time-dependent r2SCAN gives rhombohedral Ru$_{2}$Ir$_{7}$C (ruthenium iridium carbide) (space group No. 160) a position of the main maximum of −Im(1/ε) in TD-DFT of 33.6 eV.
time-dependent LDA predicts that tetragonal RbAlS$_{2}$ (rubidium aluminum sulfide) (space group No. 140) has a position of the main maximum of −Im(1/ε) in TD-DFT of 20.6 eV.
time-dependent LDA gives trigonal Li7 P1 S2 (space group No. 156) a position of the main maximum of −Im(1/ε) in TD-DFT of 15.7 eV.
time-dependent LDA predicts that orthorhombic HfCrB$_{4}$ (hafnium chromium boride) (space group No. 65) has a position of the main maximum of −Im(1/ε) in TD-DFT of 23.8 eV.
time-dependent LDA gives Li4PCl (space group I41/a) a position of the main maximum of −Im(1/ε) in TD-DFT of 15.5 eV.
time-dependent LDA gives cubic Ta$_{2}$TcRu intermetallic (space group No. 225) a position of the main maximum of −Im(1/ε) in TD-DFT of 24.8 eV.
time-dependent LDA gives Li3AlCl6 (space group R3, rhombohedral) a position of the main maximum of −Im(1/ε) in TD-DFT of 18.7 eV.
time-dependent LDA predicts that cotunnite-type SrCl$_{2}$ (space group No. 62) has a position of the main maximum of −Im(1/ε) in TD-DFT of 27.2 eV.